DFT results

r²SCAN+rVV10//rev-vdW-DF2 run on HCOOH* → CHOH* + O* on Ir(211) with 1.6 hfac ligands per nm² preadsorbed, 1.82 nm² cell, hfac: hexafluoroacetylacetonate (remark: not checked against measurements) finished: energy change of the surface reaction, each species adsorbed on its own = -0.09 eV
r²SCAN+rVV10 run on SrTiO3 in the amorphous state, reaction Sr-O + NH3 → Sr-NH2 + H-O of one molecule with one Sr-O bond, for one 2.41 Å bond chosen for a low-energy transition state, attacked Sr bonded to 7 O, leaving O bonded to 2 Ti and 1 Sr at 106° and 159° to that bond (remark: this method missed its lab check on reaction energies; a learned potential made the glass; other bonds change too; the search is unsure in glasses with a metal; the attacked bond doesn't fully break) finished: energy change on reaction, starting from the free gas and the gas-free glass (negative when favoured) = 0.19 eV
RPBE//r²SCAN+rVV10 run on monolayer MoSe2, etch step F2(g) → 2 F (together on 1 Se) (F2 breaking its F-F bond), 1.51 nm² surface cell (remark: not checked against measurements) finished: E(product) − E(separated reactants) = -1.53 eV
optB88-vdW//rev-vdW-DF2 run on elementary step CpZrCl3* + AlCl3* → CpZrCl2* + AlCl4* on ZrAl3(110) (D0_23, Al-terminated) (remark: this method puts whole depositions too far uphill) finished: energy change of the surface reaction, each species adsorbed on its own = -0.04 eV
rev-vdW-DF2 run on the reaction SiH2CH3* → SiHCH3* + H* on Mo/Si-terminated tetragonal MoSi2(110) (remark: not checked against measurements) finished: energy change of the surface reaction, each species adsorbed on its own = -0.30 eV
optB88-vdW//rev-vdW-DF2 run on CHC* dissociation into CH* and C* on Si-terminated HfSi(210), cell axes b < c < a (remark: not checked against measurements; the surface itself rearranges) finished: energy change of the surface reaction, each species adsorbed on its own = 0.14 eV
RPBE//rev-vdW-DF2 run on surface step HCl* + O* → OH* + Cl* on an Ru(0001) slab carrying 9.8 preadsorbed O atoms per nm², surface cell area 1.02 nm² (remark: not checked against measurements) finished: energy change of the surface reaction, each species adsorbed on its own = -0.53 eV
r²SCAN+rVV10 run on β-Si3N4(0001) (F: 6.0 nm⁻², NH: 6.0 nm⁻²), etch step (*N)SiF3 + H(g) → *NH + SiF3(g) (H• breaking the last Si-N back bond, from the N side; once the site has reacted with 2 HF), 1.50 nm² surface cell (remark: not checked against measurements) finished: ΔE_rxn with reactants and products at infinite separation = 0.25 eV
rev-vdW-DF2//r²SCAN+rVV10 run on SiO2 (amorphous, OH coverage 4.1 nm⁻²), reaction O-H* + O-SnMe3* → (O)2SnMe2* + CH4 (later ligand exchange; following O-H* + SnMe4 → O-SnMe3* + CH4; the grafted Sn is bonded to one O of the surface), 1.45 nm² supercell (remark: not checked against measurements; one patch of a glass that a learned potential made) finished: reaction energy at the most stable site found, to the separated products = -0.33 eV
rev-vdW-DF2//r²SCAN+rVV10 run on InF3(01-12) slab, ligand transfer F* + BCl3 → Cl* + BFCl2, which hands Cl to a top In atom (originally bonded to 6 F; already with 2 Cl in place of as many F), 1.17 nm² surface cell (remark: not checked against measurements; a state may be metastable) finished: energy change of reaction at infinite separation of reactants and products, using the lowest-energy form of the surface found = -0.51 eV
rev-vdW-DF2 run on detachment of the CCHCHCHCH ring from Rh(cyclo[CCHCHCHCH])(CO)2* on Rh(100), with the ring and Rh(CO)2 both remaining adsorbed (remark: this method puts whole depositions too far uphill; an adsorbate's ring lies on the surface, and has nearly left its metal) finished: energy change of the surface reaction, each species adsorbed on its own = 0.59 eV
rev-vdW-DF2 run on the reaction dmap* + HCOOH* → Hdmap* + HCOO* on Ni(111), Hdmap: 1-dimethylamino-2-propanol, dmap: 1-dimethylamino-2-propoxide (remark: not checked against measurements) finished: energy change of the surface reaction, each species adsorbed on its own = 0.13 eV
RPBE//rev-vdW-DF2 run on CoCl2* + H* → CoCl* + HCl* step on the (110) surface of CoAl, Al/Co-terminated and precovered with 6.6 H per nm², surface cell area 0.91 nm² (remark: this method puts whole depositions too far uphill) finished: energy change of the surface reaction, each species adsorbed on its own = 0.65 eV
r²SCAN on r²SCAN+rVV10 geometries run on porous OSG low-k dielectric (SiCOH) with Si:CH3 = 3:2 (represented by Si27C18O45H54), reaction Si-CH3 + H2S → Si-SH + CH4 of one molecule with one Si-CH3 bond, 3 typical bonds, averaged (remark: the same calculation in r2SCAN+rVV10 missed its lab check on reaction energies; the glass is a bond-switching model) finished: energy of reaction (referenced to the free gas and pristine glass, with the byproduct desorbed to the gas phase, negative when favorable) = -0.61 eV
RPBE//rev-vdW-DF2 run on *CH2CCH → *CH2C + *CH on the Al-terminated (10-11) facet of Ni2Al3 (remark: not checked against measurements) finished: energy change of the surface reaction, each species adsorbed on its own = -0.77 eV
rev-vdW-DF2 run on reaction iPr-amd* → CH3CH(CH3)NCCH3* + CH3CH(CH3)N* on Al/Cu-terminated θ-CuAl2(101), iPr-amd: N,N'-diisopropylacetamidinate (remark: not checked against measurements) finished: energy change of the surface reaction, each species adsorbed on its own = -0.44 eV
rev-vdW-DF2 run on *CHNH2 → *NH2 + *CH on the Si-terminated (110) facet of Mo5Si3 (remark: not checked against measurements) finished: energy change of the surface reaction, each species adsorbed on its own = -1.07 eV
rev-vdW-DF2 run on Al(CH3)3F(a) + WF5(a) → Al(CH3)2F(a) + W(CH3)F5(a) on a W(110) surface (remark: this method puts whole depositions too far uphill; a pose with a barely broken bond is lower; a bond is so stretched that an adsorbate may be little more than its pieces) finished: energy change of the surface reaction, each species adsorbed on its own = 0.16 eV
optB88-vdW//rev-vdW-DF2 run on the reaction Al(acac)(CH3)2* → Al(acac)(CH3)* + CH3* on Al/Ru-terminated RuAl(110), acac: acetylacetonate (remark: this method puts whole depositions too far uphill) finished: energy change of the surface reaction, each species adsorbed on its own = -0.02 eV
RPBE//rev-vdW-DF2 run on SiH3Cl* → SiH3* + Cl* on Ni/Si-terminated NiSi(111) with 0.6 iPr-dad per nm², 1.54 nm² cell, iPr-dad: 1,4-diisopropyl-1,4-diazabutadiene (remark: not checked against measurements; an adsorbed state may be short-lived) finished: energy change of the surface reaction, each species adsorbed on its own = -1.24 eV
HSE06-D3(BJ)//r²SCAN+rVV10 run on Ge(111) surface with each topmost Ge atom bonded to one H atom, etch step (*Ge)SiF3 → *GeF + SiF2(g) (SiF2 leaving), 1.25 nm² surface cell (remark: not checked against measurements) finished: ΔE (adsorbed products, before desorption) = 2.70 eV
RPBE//rev-vdW-DF2 run on Al(CH3)Cl2* → AlCl2* + CH3* on Co(0001) (remark: this method puts whole depositions too far uphill; a bond is so stretched that an adsorbate may be little more than its pieces) finished: energy change of the surface reaction, each species adsorbed on its own = 0.04 eV
optB88-vdW//rev-vdW-DF2 run on H transfer to the surface (SiH3CH3* → SiH2CH3* + H*) on the Si-terminated Mo3Si(110) slab with a preadsorbed C layer of 11.1 atoms nm⁻², surface cell area 1.35 nm² (remark: not checked against measurements; the surface itself rearranges; the layer rearranges into a lower form than its reference; an adsorbed state may be short-lived; it may split as it lands; the layer has a lower arrangement that the search missed; may include a further rebuilding of the surface) finished: energy change of the surface reaction, each species adsorbed on its own = -0.73 eV
rev-vdW-DF2 run on reaction Al(Me-amd)(CH3)* → Al(CH3)* + Me-amd* on Al/Cu-terminated η2-CuAl(001) (axes b < c < a), Me-amd: N,N'-dimethylacetamidinate (remark: this method puts whole depositions too far uphill) finished: energy change of the surface reaction, each species adsorbed on its own = 0.50 eV